compound & symmetry & case & method & remark & result \\
\hline
HfZr2Rh2NiAl3 (010) surface & Amm2, no. 38 & 18.2 Å film & vdW-DF3-opt1 & - & density of states N(E) averaged over approximately EF ± 0.2 eV 0.711 states/eV per atom \\
Sc3Au3ZnSn2 & Amm2 & - & HSE06 & - & E_f -0.71 eV per atom \\
Rh3Ga (111) surface & Pm-3m, no. 221 & 8.8 Å film & HSE06 & doubtful: it includes the strain energy of another functional's geometry & surface energy 1.63 J m⁻² \\
2H-TaSe2 & P63/mmc & Sb substituting for Se, 2.78% Sb & r²SCAN+D3(BJ) & - & a-axis length 3.449 Å; cell parameter along the c axis 13.06 Å; average distance from the dopant site to its 3 nearest neighbors 2.814 Å; relative change in volume per atom 0.752 % \\
Sc5Si2Te & Fmmm & - & MS0 & - & density of states N(E) averaged over approximately EF ± 0.4 eV 1.083 states/eV per atom \\
ScPd14Ag & P4/mmm, no. 123 & neutral vacancy on the Pd sublattice (V_Pd) (site 5 of 5), 32-atom cell & HSE03 & - & density of states N(E) averaged over approximately EF ± 0.4 eV 0.855 states/eV per atom \\
rutile ruthenium dioxide (110) surface & - & 12.6 Å film & r2SCAN & - & density of states N(E) averaged over approximately EF ± 0.2 eV 0.617 states/eV per atom \\
Cr5Ir & P4/mmm, no. 123 & - & r2SCAN & doubtful & magnetic moment per atom 0.43 μB per atom \\